First-principles data

amorphous SiO2 with 4.1 OH per nm², (1,3-cyclohexadiene)(p-cymene)ruthenium adsorbed on a full inhibitor layer of acetic acid (bound by AcOH + OH* → C2H3O2* + H2O; 3.4 per nm²), 1.45 nm² cell, gas at 10 Pa by transition-state theory on optB88-vdW//r²SCAN+rVV10 (remark: not checked against measurements; one patch of a glass that a learned potential made; the slab has a lower form; with estimated vibrations) → base-10 logarithm of the equilibrium fractional coverage of the intact adsorbate at 250 °C, without reactions -4.7